First-principles data

Q: What does r²SCAN give for a (010)-oriented surface of orthorhombic InSc3YN5 in Imm2 (4.6 Å film)?
A: The valence band maximum below the vacuum level is 3.75 eV.

Task: estimate the HSE06@PBE result for a (110)-oriented surface of rocksalt CaO (5.1 Å film).
Answer: valence band maximum below the vacuum level 4.51 eV

Q: What does GGA-PBE give for a (11-20)-oriented surface of hexagonal PbHCl in P63/mmc (5.9 Å film)?
A: The valence band maximum below the vacuum level is 4.11 eV.

Q: What does HSE06@PBE give for a nanosheet of monoclinic ordered MoS0.25Se1.75 in Cm (2 layers) (remark: doubtful)?
A: The valence band maximum below the vacuum level is 5.08 eV.

Q: What does HSE06@PBE give for a (11-20)-oriented surface of α-GaLiO2 (4.4 Å film)?
A: The valence band maximum below the vacuum level is 6.81 eV.

Task: estimate the GGA-PBEsol result for a (100)-oriented surface of orthorhombic PbGeSSe in Pmn21 (6.1 Å film).
Answer: valence band maximum below the vacuum level 4.48 eV

Q: What does DFT-LDA give for the (111) surface of C in Fd-3m (10.3 Å film, hydrogen-capped)?
A: The valence band maximum below the vacuum level is 3.83 eV.

Task: estimate the PBE+D3(BJ) result for a nanosheet of trigonal In2S3 in P-3m1 (3 layers).
Answer: valence band maximum below the vacuum level 6.67 eV